Calculated properties

r2SCAN predicts that monoclinic Y3FeAg [#11] has a volume of 24.9 Å³ per atom. SG4 predicts that a slab model of the (11-20) surface of NiAuSnSb (about 10 Å thick, orientation given in the ordered crystal's axes, with lead in place of the outermost tin) has a density of states within about 0.2 eV of the Fermi level of 0.527 states/eV per atom.